First-principles data

Within PBEsol, wurtzite ZnO doped with Zr (4.17% of cation sites), charge-compensated by cation vacancies (4.17% of cation sites) (fully relaxed, single Zn44Zr2O48 SQS) (remark: not checked against measurements; the gap is narrow, which makes responses unsure) is found to have an electromechanical coupling kt² of 5.6 %.